Calculated properties

C10H16CdN2O4S4 in P-1 was studied in r2SCAN+rVV10, where its N 2p orbital occupancy per atom equals 3.8, its DOS-weighted average of E − E_VBM over occupied N 2p states equals -3.20 eV, its H 1s orbital occupancy per atom equals 0.7, its DOS-weighted average of E − E_VBM over occupied H 1s states equals -5.11 eV, its Cd 4d orbital occupancy per atom equals 10 and its DOS-weighted average of E − E_VBM over occupied Cd 4d states equals -6.91 eV. Within r2SCAN, In2Pd6Ca3 in Im-3m is found to have an average atomic basin volume of calcium from Bader analysis of 16.1 Å3, an average atomic basin volume of palladium from Bader analysis of 21.6 Å3 and an average atomic basin volume of indium from Bader analysis of 26.6 Å3. PrBS3 in Pna2_1 was studied in r2SCAN, where its shear modulus G equals 25.5 GPa, its tensile modulus equals 66.9 GPa, its Poisson's ratio (μ) equals 0.31, its density equals 3.95 g/cm^3, its inverse volume compressibility equals 58.7 GPa and its universal elastic anisotropy index equals 1.2. Within HSE06, C2H9GeNO in Pnma is found to have a calculated minimum direct band gap of 4.97 eV and a bandgap calculated with spin–orbit coupling (SOC) of 4.94 eV. Within r2SCAN, BaCu6P2 in P4/mmm is found to have a real part of the dielectric function at 633 nm of 1.1 and an ε″(633 nm) of 14. Within HSE06, UY2K3Te6 in C2/m is found to have a calculated minimum direct band gap of 1.41 eV. Within r2SCAN, GaRb3O3 in C2/m is found to have a single-crystal elastic constant C46 of 8.0 GPa. Within r2SCAN+U, NiTlO3 in P2_1/c is found to have a Tl 6s orbital occupancy per atom of 0.8, a DOS-weighted average of E − E_VBM over occupied Tl 6s states of -5.61 eV, a Tl 6p orbital occupancy per atom of 0.7, a DOS-weighted average of E − E_VBM over occupied Tl 6p states of -3.60 eV, a Ni 3d orbital occupancy per atom of 8.1 and a DOS-weighted average of E − E_VBM over occupied Ni 3d states of -3.62 eV. CoNbZr in Ima2 was studied in r2SCAN, where its net spin moment equals 0.00 μB per atom. C6H22B10Ge2 in P2/c was studied in r2SCAN+rVV10, where its average atomic basin volume of germanium from Bader analysis equals 15.3 Å3, its average atomic basin volume of boron from Bader analysis equals 6.0 Å3, its average atomic basin volume of carbon from Bader analysis equals 12.6 Å3 and its average atomic basin volume of hydrogen from Bader analysis equals 8.9 Å3. CaZrBi in P4/nmm was studied in r2SCAN+rVV10, where its ΔHf equals -0.73 eV/atom. AlInAu6Sr2 in C2/m was studied in r2SCAN, where its unscreened free-carrier plasma energy ħω_p equals 4.05 eV, its smallest principal Drude plasma energy ħω_p equals 3.09 eV, its quasi-static Q_LSPR (−ε1/ε2) at 633 nm equals 0.71, its solar absorptivity of the opaque material equals 31 %, its visible light transmittance of a 10 nm film equals 32 % and its width of the hyperbolic frequency range equals 0.00 eV. Ca2CdN2 in I4/mmm was studied in r2SCAN, where its EFG tensor eigenvalue Vzz for N equals 5.65 ×10²¹ V/m², its nitrogen electric field gradient (EFG) asymmetry parameter equals 0.00, its abs(CQ) for N equals 2.79 MHz and its frequency of the uppermost N NQR line equals 2.09 MHz. Within r2SCAN+rVV10, Ba2AuS3 in Immm is found to have an ε2^inter(3 eV) of 2.9 and an ε2^inter(5 eV) of 5.0. BiAuCa2 in P4/mmm was studied in r2SCAN+rVV10, where its ratio of absorption cross-section to particle volume for a small sphere suspended in water at wavelengths of 400 to 700 nm equals 38 μm²/μm³ and its ratio of absorption cross-section to particle volume for a small sphere suspended in water at wavelengths of 700 to 1350 nm equals 2.1 μm²/μm³. Within r2SCAN, Al3Y2Si2 in C2/m is found to have a ΔHf of -0.57 eV/atom.